Simulation summary

r²SCAN gives HgLi$_2$Br$_4$ (#121) (external pressure of 1.5 GPa) a static relative permittivity of 6.6. r²SCAN predicts that Zn3BeN2O (P4/mmm) has a DOS near E$_F$ (about ±0.2 eV) of 0.042 states/eV per atom. GGA-PBEsol predicts that LiNaKP (#160) (remark: doubtful: the gap is so narrow that the bands may be crossed or inverted) has a theoretical band gap of 0.12 eV. PBEsol+DMFT predicts that IrVGe (#216) (using the VCoGe cell parameters) has a largest local d moment surviving at long times in the paramagnet of 0.000 μB and a largest instantaneous d-shell magnetic moment of 1.760 μB. HSE gives TiAgGa (Amm2) (on the lattice of ScAgGa) a DOS near E$_F$ (about ±0.4 eV) of 0.598 states/eV per atom. GGA-PBEsol gives Li$_2$NaRbTe$_2$ (#99) (remark: doubtful) a directional harmonic mean hole mass ⟨1/m$_h$*⟩⁻¹ of 0.742 m_0. r²SCAN predicts that GaAlTe2Se (Cm) has an a-axis length of 13.88 Å, a lattice parameter b of 4.065 Å, a lattice parameter c of 5.950 Å, a D$_{calc}$ of 4.766 g/cm3, an average nearest-neighbor distance of 2.513 Å and a mean Te–neighbor distance (2 nearest neighbors) of 2.599 Å. optB88-vdW predicts that AgNbHf (#129) has a DOS near E$_F$ (about ±0.2 eV) of 0.835 states/eV per atom. GGA-PBEsol gives Sc$_2$S$_2$Te (#71) (remark: doubtful) a direction-averaged optical dielectric constant of 10.99 and a static refractive index n(0) averaged over directions of 3.316. GGA-PBEsol predicts that Cu$_4$NiZr (#216) (using the ZrAuCu$_4$ cell parameters) has a resistivity ρ at 300 K of 32.0 μΩ cm. HSEsol predicts that Mg6La4CdAg (Fmm2) has a theoretical band gap of 0.00 eV. rVV10 predicts that Te$_2$Se (#186) (+1% [1$\bar{1}$00] uniaxial strain) has a wavenumber of the lowest-lying optical phonon at the Brillouin zone centre (negative if imaginary) of 22.48 cm⁻¹.